Calculated properties

| Compound | Space group | Theory | Remark | Enthalpy of mixing ΔH_mix from the I4/mcm end members Fe2B and Co2B [meV/atom] |
|---|---|---|---|---|
| iron cobalt boride (FeCoB) | Ima2, no. 46 | SCAN | doubtful: it includes the strain energy of another functional's geometry | -24.48 |